| Compound | Case | Functional | Remark | Quadrupole coupling eQVzz/h of ¹⁴N [MHz] | Net spin on the atom (in its Voronoi cell) [electrons] |
|---|---|---|---|---|---|
| h-boron nitride | boron vacancy, at the measured lattice, charge 0, spin 1/2, about C2v symmetry, nucleus: N with 2 B at 1.41 Å, 2.76 Å from the atom with the most spin | r²SCAN on HSE06 geometries | may be spin-contaminated | 5.43 | -0.717 |
| aluminum nitride | lithium-vacancy pair (Li_Al–V_N), charge 0, spin 1/2, about Cs symmetry, nucleus: N with 4 Al at 1.84 to 1.93 Å, 3.14 Å from the atom with the most spin, mean of 2 alike | r²SCAN on HSE06 geometries | - | 0.42 | 0.029 |